## SnGe3 in Cm
GGA-PBEsol results
mean density of states in a window of roughly ±0.4 eV centred on E_F: 0.091 states/eV per atom

## trigonal W₅MoN₆ in No. 156, [0001], [11̄00] shear strain component = +1.12%
GGA-PBE results
mean density of states in a window of roughly ±0.4 eV centred on E_F: 0.659 states/eV per atom

## monoclinic Pb₃Si₅C₄Ge₄ in No. 6
GGA-PBEsol results
mean density of states in a window of roughly ±0.4 eV centred on E_F: 0.315 states/eV per atom

## hexagonal Ta₂Al₃C₄ in No. 194, ε_[11̄00] = -1%, uniaxial
r²SCAN results
mean density of states in a window of roughly ±0.4 eV centred on E_F: 0.130 states/eV per atom
strain energy: 1.327 meV atom⁻¹
uniaxial tensile stress (negative in compression): -3.686 GPa

## monoclinic SnGe₃Si₂P₈ in No. 6
GGA-PBEsol results
mean density of states in a window of roughly ±0.4 eV centred on E_F: 0.188 states/eV per atom

## hexagonal Mo₃ReS₈ in No. 187
r2SCAN+rVV10 results
mean density of states in a window of roughly ±0.4 eV centred on E_F: 0.241 states/eV per atom

## GeSi3C3Sn in P3m1, -1% biaxial strain in the (0001) plane
rev-vdW-DF2 results
mean density of states in a window of roughly ±0.4 eV centred on E_F: 0.173 states/eV per atom
strain energy: 3.019 meV atom⁻¹
mean in-plane stress σ_∥ (positive = tensile): -2.957 GPa

## orthorhombic Ti₄CoAl₇ in No. 44, -4.5% (001) biaxial strain
GGA-PBEsol results
mean density of states in a window of roughly ±0.4 eV centred on E_F: 0.564 states/eV per atom

## orthorhombic Sr₃NbRu₂O₉ in No. 65, +2% (001) biaxial strain
DFT-LDA results
mean density of states in a window of roughly ±0.4 eV centred on E_F: 0.480 states/eV per atom
electron spin polarization in an energy window around E_F: -4.07 %
largest local spin magnetic moment μ_spin: 0.160 Bohr magnetons

## monoclinic Sn₃Ge₅ in No. 6, at 0.5 GPa
DFT-LDA results
mean density of states in a window of roughly ±0.4 eV centred on E_F: 0.091 states/eV per atom

## monoclinic PtIrSi₂ in No. 6
WC results
mean density of states in a window of roughly ±0.4 eV centred on E_F: 0.168 states/eV per atom

## orthorhombic Zr₂CN in No. 74
DFT-LDA results
mean density of states in a window of roughly ±0.4 eV centred on E_F: 0.249 states/eV per atom

## MnIr3 in Cmcm, -1% biaxial strain in the (001) plane
GGA-PBEsol results
mean density of states in a window of roughly ±0.4 eV centred on E_F: 0.958 states/eV per atom
largest local spin magnetic moment μ_spin: 1.937 Bohr magnetons
strain energy: 5.947 meV atom⁻¹
mean in-plane stress σ_∥ (positive = tensile): -7.080 GPa

## hexagonal Y₅Si₃H in No. 193
GGA-PBE results
mean density of states in a window of roughly ±0.4 eV centred on E_F: 0.548 states/eV per atom

## trigonal Al₄B₄N₅As₃ in No. 156
r²SCAN results
mean density of states in a window of roughly ±0.4 eV centred on E_F: 0.115 states/eV per atom

## orthorhombic Cu₂CoSnSe₄ in No. 42
r²SCAN results
mean density of states in a window of roughly ±0.4 eV centred on E_F: 0.217 states/eV per atom
largest local spin magnetic moment μ_spin: 2.181 Bohr magnetons

## trigonal C₇Si₅ in No. 156
SCAN results
mean density of states in a window of roughly ±0.4 eV centred on E_F: 0.169 states/eV per atom

## orthorhombic SbB₃P₄ in No. 38
DFT-LDA results
mean density of states in a window of roughly ±0.4 eV centred on E_F: 0.267 states/eV per atom

## tetragonal RuWO₅ in No. 107
GGA-PBEsol results
mean density of states in a window of roughly ±0.4 eV centred on E_F: 0.566 states/eV per atom
electron spin polarization in an energy window around E_F: -5.99 %
largest local spin magnetic moment μ_spin: 0.331 Bohr magnetons

## orthorhombic NbWO₄ in No. 31, [100], [001] shear strain component = +3%
GGA-PBE results
mean density of states in a window of roughly ±0.4 eV centred on E_F: 0.416 states/eV per atom

## trigonal SnSi₂ in No. 156, at the lattice parameters of GeSi₂
GGA-PBEsol results
mean density of states in a window of roughly ±0.4 eV centred on E_F: 0.108 states/eV per atom

## TiTaNbCo9 in Amm2, +2% uniaxial strain along [100], other dimensions held
GGA-PBE results
remark: doubtful
mean density of states in a window of roughly ±0.4 eV centred on E_F: 1.026 states/eV per atom
electron spin polarization in an energy window around E_F: -53.44 %
largest local spin magnetic moment μ_spin: 0.916 Bohr magnetons
strain energy: 1.267 meV atom⁻¹

## Cu2CoSe3 in P-6m2
PBE+rVV10L results
mean density of states in a window of roughly ±0.4 eV centred on E_F: 0.601 states/eV per atom
electron spin polarization in an energy window around E_F: -31.49 %
largest local spin magnetic moment μ_spin: 1.673 Bohr magnetons

## NbW3S3Se5 in Pm
r2SCAN+rVV10 results
mean density of states in a window of roughly ±0.4 eV centred on E_F: 0.231 states/eV per atom

## hexagonal NaYPd₁₀ in No. 191, ε_[0001] = +1.6%, uniaxial
GGA-PBEsol results
mean density of states in a window of roughly ±0.4 eV centred on E_F: 0.827 states/eV per atom
strain energy: 2.756 meV atom⁻¹
uniaxial tensile stress (negative in compression): 3.247 GPa

## monoclinic V₃Hf₂Ta₃C₈ in No. 6
WC results
mean density of states in a window of roughly ±0.4 eV centred on E_F: 0.452 states/eV per atom

## TiNb5CN5 in P3m1, at 8 GPa
WC results
mean density of states in a window of roughly ±0.4 eV centred on E_F: 0.423 states/eV per atom

## Sc2Bi2AsCl in P3m1, on the lattice of Lu2Bi2AsCl
r2SCAN+D3(BJ) results
mean density of states in a window of roughly ±0.4 eV centred on E_F: 0.690 states/eV per atom

## Ti2GeSi3 in P2/c, +2% biaxial strain in the (001) plane, other dimensions held
DFT-LDA results
mean density of states in a window of roughly ±0.4 eV centred on E_F: 0.360 states/eV per atom

## monoclinic MoTiSe₃Te in No. 11, ε_[100] = -0.5%, uniaxial
r2SCAN+rVV10 results
mean density of states in a window of roughly ±0.4 eV centred on E_F: 0.285 states/eV per atom

## monoclinic Zr₂TiMoSi₈ in No. 3, +2% [100] uniaxial strain, lateral dimensions fixed
GGA-PBE results
mean density of states in a window of roughly ±0.4 eV centred on E_F: 0.348 states/eV per atom
strain energy: 4.840 meV atom⁻¹
uniaxial tensile stress (negative in compression): 5.118 GPa

## WMo5C6 in Amm2, -1% uniaxial strain along [001]
GGA-PBEsol results
mean density of states in a window of roughly ±0.4 eV centred on E_F: 0.211 states/eV per atom
strain energy: 1.850 meV atom⁻¹
uniaxial tensile stress (negative in compression): -5.828 GPa